Computed values

crystal; system; functional; remark; result
amorphous HfO₂ film surface with an areal OH density of 6.7/nm²; "reaction Hf(NMe2)4 → HfC8H24N4(H)* (in which the surface's O-H bond parts, with what it took from the surface in brackets; Hf(NMe2)4 = tetrakis(dimethylamido)hafnium) at a full inhibitor layer of butylamine (bound by BuNH2 + OH* → C4H10N* + H2O; 4.2 per nm²), 1.19 nm² supercell, gas pressure 10 Pa"; transition-state theory on optB88-vdW//r2SCAN+rVV10; "not checked against measurements; an unconfirmed saddle; one patch of a glass that a learned potential made; with estimated vibrations"; "Arrhenius activation energy of the reaction from the adsorbed state (250 °C) 0.97 eV; log10 of the rate constant of the reaction from the adsorbed state in s⁻¹ (250 °C) 0.6; log10 of the forward rate per site in s⁻¹, ignoring the reverse reaction (250 °C) -8.7"
amorphous InGaZnO₄ film surface with an areal OH density of 6.9/nm²; "reaction O-H* + Hf(NMe2)4 → O-Hf(NMe2)3* + HNMe2 (Hf(NMe2)4 = tetrakis(dimethylamido)hafnium) at a full inhibitor layer of (dimethylamino)trimethylsilane (bound by SiMe3(NMe2) + H* → SiC3H9* + C2H7N; 3.4 per nm²), less one molecule per cell,, 1.16 nm² supercell, gas pressure 10 Pa"; transition-state theory on rev-vdW-DF2//r2SCAN+rVV10; "not checked against measurements; one patch of a glass that a learned potential made; the slab has a lower form; with estimated vibrations"; "Arrhenius activation energy of the reaction from the adsorbed state (250 °C) 1.22 eV; log10 of the rate constant of the reaction from the adsorbed state in s⁻¹ (250 °C) -3.2; log10 of the reverse rate constant in s⁻¹ (250 °C) 7.3; log10 of the reaction probability per collision (250 °C) -16.7"
amorphous SiO₂ film surface with an areal OH density of 4.1/nm²; "reaction [C4H12NSi]* + Ru(dmbd)(CO)3 → [C4H12NSi]Ru(dmbd)(CO)2* + CO (Ru(dmbd)(CO)3 = tricarbonyl(2,3-dimethylbutadiene)ruthenium) at a full inhibitor layer of bis(dimethylamino)dimethylsilane (bound by SiMe2(NMe2)2 + H* → SiC4H12N* + C2H7N; 2.1 per nm²), 1.45 nm² supercell, gas pressure 10 Pa"; transition-state theory on HSE06-D3(BJ)//r2SCAN+rVV10; "not checked against measurements; an unconfirmed saddle; one patch of a glass that a learned potential made; the slab has a lower form; with estimated vibrations"; "Arrhenius activation energy of the reaction from the adsorbed state (250 °C) 2.02 eV; log10 of the rate constant of the reaction from the adsorbed state in s⁻¹ (250 °C) -8.4; log10 of the reverse rate constant in s⁻¹ (250 °C) 6.1; log10 of the reaction probability per collision (250 °C) -20.5"
hydroxylated (0001) face of hexagonal wurtzite ZnO with OH in bridging positions at 5.6 groups per nm²; reaction MoO2Cl2 → MoO2Cl* + Cl*, 1.08 nm² supercell, gas pressure 10 Pa; transition-state theory on r2SCAN+rVV10; "this method missed its lab check on sticking probabilities; a higher saddle may lie on the way; a lower path may exist; includes a rearrangement of the surface; other bonds change too; the polar slab has an unscreened field"; "Arrhenius activation energy of the reaction from the adsorbed state (250 °C) 0.20 eV; log10 of the prefactor of the reaction from the adsorbed state in s⁻¹ (250 °C) 12.7; log10 of the rate constant of the reaction from the adsorbed state in s⁻¹ (250 °C) 10.8; log10 of the forward rate per site in s⁻¹, ignoring the reverse reaction (250 °C) 4.2"
clean Ru(0001); "reaction Ti(NMe2)4 → C8H23N4Ti* + H* (by C-H scission; Ti(NMe2)4 = tetrakis(dimethylamido)titanium) at a full inhibitor layer of aniline (bound by aniline → C6H6N* + ½ H2; 1.9 per nm²), less one molecule per cell,, 1.57 nm² supercell, gas pressure 10 Pa"; transition-state theory on rev-vdW-DF2//r2SCAN+rVV10; "not checked against measurements; with estimated vibrations"; "Arrhenius activation energy of the reaction from the adsorbed state (250 °C) 0.42 eV; log10 of the rate constant of the reaction from the adsorbed state in s⁻¹ (250 °C) 9.0; log10 of the reverse rate constant in s⁻¹ (250 °C) 3.7; log10 of the reaction probability per collision (250 °C) 0.0"
NH₂/NH-terminated amorphous Si₃N₄ (4.3 NH₂/nm², 4.3 NH/nm²); "reaction APTES → C9H22NO3Si* + H* (by N-H scission, opening one of the surface's Si-N bonds; APTES = (3-aminopropyl)triethoxysilane), 1.16 nm² supercell, gas pressure 10 Pa"; transition-state theory on HSE06-D3(BJ)//r2SCAN+rVV10; "r2SCAN+rVV10 missed its lab check on sticking probabilities; crowded by its periodic images; its edge-sharing tetrahedra may be unusually reactive; one patch of a glass that a learned potential made; the slab has a lower form"; "Arrhenius activation energy of the reaction from the adsorbed state (250 °C) 1.29 eV; log10 of the rate constant of the reaction from the adsorbed state in s⁻¹ (250 °C) 1.4; log10 of the reverse rate constant in s⁻¹ (250 °C) 1.8; log10 of the forward rate per site in s⁻¹, ignoring the reverse reaction (250 °C) -2.2"
Ge(100)-(2×1), with one H on each dimer atom; "reaction BuSH → SBu* + H* (by S-H scission; BuSH = butanethiol), 1.28 nm² cell, gas at 10 Pa"; transition-state theory on HSE06-D3(BJ)//r2SCAN+rVV10; r2SCAN+rVV10 missed its lab check on sticking probabilities; "Arrhenius activation energy of the reaction from the adsorbed state (250 °C) 1.37 eV; log10 of the rate constant of the reaction from the adsorbed state in s⁻¹ (250 °C) -1.0; log10 of the reverse rate constant in s⁻¹ (250 °C) -0.3; log10 of the forward rate per site in s⁻¹, ignoring the reverse reaction (250 °C) -9.2"
clean W(110); "reaction [C4H10O3P]H* + Mo(NtBu)2(NMe2)2 → [C4H10O3P]Mo(NtBu)2(NMe2)* + HNMe2 (Mo(NtBu)2(NMe2)2 = bis(tert-butylimido)bis(dimethylamido)molybdenum) at a full inhibitor layer of butylphosphonic acid (bound by BuPO3H2 → PC4H10O3* + ½ H2; 5.4 per nm²), less one molecule per cell,, 1.48 nm² supercell, gas pressure 10 Pa"; transition-state theory on r2SCAN+rVV10; "not checked against measurements; from a constrained structure, not a true saddle; other bonds change too; the reference layer relaxed to a lower form; the top may be a constrained point on the way into the layer; with estimated vibrations"; "Arrhenius activation energy of the reaction from the adsorbed state (250 °C) 0.80 eV; log10 of the prefactor of the reaction from the adsorbed state in s⁻¹ (250 °C) 9.3; log10 of the rate constant of the reaction from the adsorbed state in s⁻¹ (250 °C) 1.5; log10 of the reaction probability per collision (250 °C) -12.6"
clean Si(100)-p(2×2) with buckled dimers; reaction AsH3 → AsH2* + H*, 1.18 nm² supercell, gas pressure 10 Pa; transition-state theory on r2SCAN+rVV10; "this method missed its lab check on sticking probabilities; a lower path may exist"; "Arrhenius activation energy of the reaction from the adsorbed state (250 °C) 0.17 eV; log10 of the prefactor of the reaction from the adsorbed state in s⁻¹ (250 °C) 12.4; log10 of the rate constant of the reaction from the adsorbed state in s⁻¹ (250 °C) 10.8; log10 of the reverse rate constant in s⁻¹ (250 °C) -2.5; log10 of the reaction probability per collision (250 °C) 0.0"
amorphous Al₂O₃ film surface with an areal OH density of 7.2/nm²; "reaction [C2H3O2]* + Ru(tmm)(CO)3 → [C2H3O2]Ru(tmm)(CO)2* + CO (Ru(tmm)(CO)3 = tricarbonyl(trimethylenemethane)ruthenium) at a full inhibitor layer of acetic acid (bound by AcOH + OH* → C2H3O2* + H2O; 5.4 per nm²), 1.11 nm² supercell, gas pressure 10 Pa"; transition-state theory on HSE06-D3(BJ)//r2SCAN+rVV10; "not checked against measurements; an unconfirmed saddle; one patch of a glass that a learned potential made; the reference layer relaxed to a lower form; the slab has a lower form; with estimated vibrations"; "Arrhenius activation energy of the reaction from the adsorbed state (250 °C) 1.72 eV; log10 of the rate constant of the reaction from the adsorbed state in s⁻¹ (250 °C) -4.6; log10 of the reverse rate constant in s⁻¹ (250 °C) 5.4; log10 of the reaction probability per collision (250 °C) -18.3"
amorphous Ta₂O₅ film surface with an areal OH density of 4.7/nm²; reaction Ru(tmm)(CO)3 → Ru(tmm)(CO)2* + CO (Ru(tmm)(CO)3 = tricarbonyl(trimethylenemethane)ruthenium), 1.27 nm² supercell, gas pressure 10 Pa; transition-state theory on r2SCAN+rVV10; "this method missed its lab check on sticking probabilities; one patch of a glass that a learned potential made; the slab has a lower form"; "Arrhenius activation energy of the reaction from the adsorbed state (250 °C) 1.63 eV; log10 of the prefactor of the reaction from the adsorbed state in s⁻¹ (250 °C) 12.7; log10 of the rate constant of the reaction from the adsorbed state in s⁻¹ (250 °C) -2.9; log10 of the reverse rate constant in s⁻¹ (250 °C) 7.4; log10 of the reaction probability per collision (250 °C) -12.2"
bare Cu(111); "reaction RuO4 → RuO3* + O* at a full inhibitor layer of hexafluoroacetylacetone (enol) (bound by Hhfac → C5HO2F6* + ½ H2; 2.7 per nm²), less one molecule per cell,, 1.48 nm² cell, gas at 10 Pa"; transition-state theory on rev-vdW-DF2//r2SCAN+rVV10; "not checked against measurements; an unconfirmed saddle; the inhibitors move aside, over an unknown barrier; with estimated vibrations"; "Arrhenius activation energy of the reaction from the adsorbed state (250 °C) 0.66 eV; log10 of the rate constant of the reaction from the adsorbed state in s⁻¹ (250 °C) 6.8; log10 of the reverse rate constant in s⁻¹ (250 °C) 11.5; log10 of the forward rate per site in s⁻¹, ignoring the reverse reaction (250 °C) 4.3"
Cu2O(100) with 5.6 bridging OH per nm² (a model of copper's native oxide); "reaction [C4H9O3P]H* + HfCl4 → [C4H9O3P]HfCl3* + HCl at a full inhibitor layer of butylphosphonic acid (bound by BuPO3H2 + OH* → PC4H10O3* + H2O; 5.6 per nm²), 1.43 nm² cell, gas at 10 Pa"; transition-state theory on rev-vdW-DF2//r2SCAN+rVV10; "not checked against measurements; from a constrained structure, not a true saddle; with estimated vibrations"; "Arrhenius activation energy of the reaction from the adsorbed state (250 °C) 4.43 eV; log10 of the rate constant of the reaction from the adsorbed state in s⁻¹ (250 °C) -30.2; log10 of the reaction probability per collision (250 °C) -45.2"
clean (001) surface of C54-type TiSi₂; reaction HfCp(NMe2)3 → Hf(C5H5)(NMe2)2* + NMe2* (HfCp(NMe2)3 = (cyclopentadienyl)tris(dimethylamido)hafnium), 1.57 nm² supercell, gas pressure 10 Pa; transition-state theory on r2SCAN+rVV10; "this method missed its lab check on sticking probabilities; a higher saddle may lie on the way; other bonds change too; the adsorbed molecule has a nearly broken bond; the slab has a lower form"; "Arrhenius activation energy of the reaction from the adsorbed state (250 °C) 0.05 eV; log10 of the prefactor of the reaction from the adsorbed state in s⁻¹ (250 °C) 12.0; log10 of the rate constant of the reaction from the adsorbed state in s⁻¹ (250 °C) 11.6; log10 of the forward rate per site in s⁻¹, ignoring the reverse reaction (250 °C) 4.1"
monoclinic ZrO₂(-111), hydroxylated (4.5 bridging OH per nm²); "reaction O-H* + Ru(EtCp)2 → O-Ru(EtCp)* + EtCpH (Ru(EtCp)2 = bis(ethylcyclopentadienyl)ruthenium) at a full inhibitor layer of (dimethylamino)trimethylsilane (bound by SiMe3(NMe2) + H* → SiC3H9* + C2H7N; 3.0 per nm²), 1.33 nm² supercell, gas pressure 10 Pa"; transition-state theory on optB88-vdW//r2SCAN+rVV10; "not checked against measurements; from a constrained structure, not a true saddle; with estimated vibrations"; "Arrhenius activation energy of the reaction from the adsorbed state (250 °C) 5.82 eV; log10 of the rate constant of the reaction from the adsorbed state in s⁻¹ (250 °C) -43.6; log10 of the reaction probability per collision (250 °C) -55.6"
amorphous MoO₃ surface bearing 4.1 OH groups per square nanometer, a model of the native oxide on Mo metal; "reaction [C2H3O2]* + HfCl4 → Cl* + [C2H3O2]HfCl3* at a full inhibitor layer of acetic acid (bound by AcOH + OH* → C2H3O2* + H2O; 4.1 per nm²), 1.46 nm² supercell, gas pressure 10 Pa"; transition-state theory on r2SCAN+rVV10; "not checked against measurements; a lower path may exist; a structure isn't fully relaxed; from a constrained structure, not a true saddle; one patch of a glass that a learned potential made; other bonds change too; the reference layer relaxed to a lower form; with estimated vibrations"; "Arrhenius activation energy of the reaction from the adsorbed state (250 °C) 0.89 eV; log10 of the prefactor of the reaction from the adsorbed state in s⁻¹ (250 °C) 13.1; log10 of the rate constant of the reaction from the adsorbed state in s⁻¹ (250 °C) 4.5; log10 of the forward rate per site in s⁻¹, ignoring the reverse reaction (250 °C) 3.8"
TiN(100) (clean surface); "reaction MoO2Cl2 → MoO2Cl* + Cl* at a full inhibitor layer of benzotriazole (bound by benzotriazole → C6H4N3* + ½ H2; 5.0 per nm²), 1.78 nm² supercell, gas pressure 10 Pa"; transition-state theory on optB88-vdW//r2SCAN+rVV10; "not checked against measurements; its electronic state is in doubt; with estimated vibrations"; "Arrhenius activation energy of the reaction from the adsorbed state (400 °C) 2.93 eV; log10 of the rate constant of the reaction from the adsorbed state in s⁻¹ (400 °C) -11.4; log10 of the reverse rate constant in s⁻¹ (400 °C) -0.4; log10 of the forward rate per site in s⁻¹, ignoring the reverse reaction (400 °C) -20.6"